DFT results

Within r2SCAN meta-GGA, orthorhombic Ba3Ag3Ga8 [Immm] is found to have a 4p orbital population per Ga atom (occupied states) of 2.4 and a gallium 4p band centre (filled states only, Fermi level at zero) of -2.63 eV. cubic NaRa4Sb3O12 [Im-3m] was studied in HSE06 hybrid DFT, where its calculated fundamental gap including spin–orbit effects equals 3.31 eV. La8RuIr2Pt [P2/m] was studied in r2SCAN meta-GGA, where its worst-axis ρ0λ equals 27.9 ×10⁻¹⁶ Ω m². tetragonal Cu2MnInS4 [I-42m] was studied in HSE06 hybrid DFT, where its calculated bandgap Eg for a single spin orientation equals 2.57 eV.